DFT results

monoclinic C3H9ISn [P21/m, #11], P = 1.5 GPa
functional: DD-r²SCANH
computed band gap: 6.00 eV

trigonal ordered Cs1.5Rb0.5KAs [P3m1, #156]
functional: HSEsol
computed band gap: 0.49 eV

triclinic BaAg2HfTeS2Se [P1, #1]
functional: optB88-vdW
computed band gap: 1.60 eV

triclinic ordered Li2Sn0.5Si0.5S3 [P1, #1]
functional: DFT (PBEsol)
computed band gap: 2.38 eV

monoclinic CrTi2NbN4 [Cm, #8], parallel spin alignment
functional: hybrid DFT (HSE06)
computed band gap: 0.00 eV

tetragonal MnNi7 [I4/mmm, #139], fixed MnFe7 cell
functional: DFT (PBEsol)
computed band gap: 0.00 eV

hexagonal Hf3Sc3CoSb2 [P-62m, #189]
functional: hybrid DFT (HSE06)
computed band gap: 0.00 eV

triclinic PtTa2Te6 [P-1, #2]
functional: N12-SX
computed band gap: 0.00 eV